Within G₀W₀@r²SCAN, free-standing monolayer 1T-HfSe2 is found to have a calculated band gap, Eg of 2.03 eV.
Within RPBE-D3//r²SCAN+rVV10, N2O/β-Ga2O3(010) (clean surface) (non-dissociative adsorption, θ = 0.73 nm⁻²) (remark: the surface is metastable, as it has a lower form) is found to have an Ead (negative values indicate attraction to the surface) of -0.40 eV.